DFT results

PBEsol ΔSCF on r²SCAN+rVV10 geometries run on bare Ru(0001), Cl atom (bonded to Si; one of 4 alike) of intact adsorbed Si2Cl6, coverage 0.99 per nm² (remark: its lab check passed, but had no case like this; at best metastable, as a reacted form is lower; a charge-transfer final state, so the main line may lie higher) finished: Cl 2p3/2 BE (vs. E_F, one-point calibration to experiment) = 200.27 eV
r²SCAN ΔSCF on r²SCAN+rVV10 geometries run on clean monoclinic HfO2(001) slab, Cl atom (bonded to 2 Hf of the surface) of reacted SiMe3Cl (split into C3H9Si (on O) and Cl (on Hf)), at a coverage of 0.95/nm² (remark: its lab check passed, but had no case like this; the surface is metastable, as it has a lower form; other products may be lower) finished: Cl 2p3/2 binding energy (referenced to the vacuum level of the adsorbate-free surface, calibrated to one measured line) = 204.34 eV